Calculated properties

## Ga4AsPSb2 (I-4), +1.5% uniaxial strain along [100], other dimensions held
GLLB-SC results
calculated energy band gap: 0.71 eV

## Ba2N2F (C2/c)
r²SCAN+D3(BJ)+SOC results
density of electronic states g(E) within roughly 0.2 eV on either side of the Fermi level: 0.363 states/eV per atom

## Ga$_{4}$AlN$_{2}$As$_{3}$ (R3m, No. 160), under biaxial strain of +1% in the (0001) plane
rMS-RPBEl results
density of electronic states g(E) within roughly 0.2 eV on either side of the Fermi level: 0.098 states/eV per atom

## TiRuAl2 (F-43m), +2.4% biaxial strain in the (001) plane
TASK results
calculated energy band gap: 0.84 eV

## AlSnTe3 (P-31m)
hybrid DFT (HSE06) results
calculated minimum vertical band gap: 1.331 eV

## ScMn2Si2 (I4/mmm)
TM results
formation energy: -0.68 eV atom⁻¹

## Y$_{2}$PdTe (R3m, No. 160)
PET-OMat-S (machine-learned potential) results
atomic volume: 27.6 Å3/atom

## Ga$_{6}$P$_{3}$As$_{2}$Sb (P3m1, No. 156)
DFT (r2SCAN) results
atomic volume: 22.4 Å3/atom

## SrMg$_{2}$H$_{6}$ (P4/mmm, No. 123), P = 8 GPa
MS2 results
atomic volume: 11.0 Å3/atom

## TaSn (P2$_{1}$3, No. 198)
hybrid DFT (HSE06) results
atomic volume: 19.7 Å3/atom

## Li$_{2}$Nb$_{2}$Se$_{3}$O (P3m1, No. 156)
DFT (r2SCAN) results
m$_{h}$* (harmonic average over directions): 0.877 mₑ

## MoTiCN (R3m, No. 160), P = 7.5 GPa
DFT-PBEsol results
calculated energy band gap: 0.00 eV